Simulation summary

When NaBa4Be2Zr2B6O18Cl3 (P42nm) is calculated with r2SCAN, for one domain at 0 K, the absolute c-axis piezoelectric strain coefficient d<sub>33</sub> is 25.5 pC/N.
We ran r2SCAN, for one domain at 0 K on AlO(OH) (R3m) and found that its absolute c-axis piezoelectric strain coefficient d<sub>33</sub> is 15.0 pC/N.
When orthorhombic BaZnSnS<sub>4</sub> (Ama2, no. 40) is calculated with r2SCAN+rVV10, for one domain at 0 K, the absolute c-axis piezoelectric strain coefficient d<sub>33</sub> is 0.4 pC/N.
When hexagonal SmN (P6<sub>3</sub>mc, no. 186) is calculated with r2SCAN, for one domain at 0 K, the absolute c-axis piezoelectric strain coefficient d<sub>33</sub> is 60.1 pC/N.
We ran r2SCAN, for one domain at 0 K on trigonal LiSrAsO<sub>4</sub> (P31c, no. 159) and found that its absolute c-axis piezoelectric strain coefficient d<sub>33</sub> is 0.8 pC/N.
We ran r2SCAN, for one domain at 0 K on orthorhombic AlN (Pmn2<sub>1</sub>, no. 31) and found that its absolute c-axis piezoelectric strain coefficient d<sub>33</sub> is 2.5 pC/N.
We ran r2SCAN, for one domain at 0 K on orthorhombic CaMgZn<sub>2</sub>O<sub>4</sub> (Pmn2<sub>1</sub>, no. 31) and found that its absolute c-axis piezoelectric strain coefficient d<sub>33</sub> is 24.5 pC/N.
When orthorhombic Ba<sub>2</sub>MoO<sub>5</sub> (P2<sub>1</sub>2<sub>1</sub>2<sub>1</sub>, no. 19) is calculated with r2SCAN, for one domain at 0 K, the absolute c-axis piezoelectric strain coefficient d<sub>33</sub> is 0.0 pC/N.
When orthorhombic Be<sub>2</sub>PN<sub>3</sub> (Cmc2<sub>1</sub>, no. 36) is calculated with r2SCAN, for one domain at 0 K, the absolute c-axis piezoelectric strain coefficient d<sub>33</sub> is 0.1 pC/N.
When trigonal BaZnO<sub>2</sub> (P3<sub>1</sub>21, no. 152) is calculated with r2SCAN, for one domain at 0 K, the absolute c-axis piezoelectric strain coefficient d<sub>33</sub> is 0.0 pC/N.
When orthorhombic Mn<sub>2</sub>TeS (Pmn2<sub>1</sub>, no. 31) is calculated with r2SCAN+rVV10, for one domain at 0 K, the absolute c-axis piezoelectric strain coefficient d<sub>33</sub> is 10.5 pC/N.
When orthorhombic ScAl<sub>3</sub>N<sub>4</sub> (Pmn2<sub>1</sub>, no. 31) is calculated with PBEsol, for one domain at 0 K, the absolute c-axis piezoelectric strain coefficient d<sub>33</sub> is 15.8 pC/N.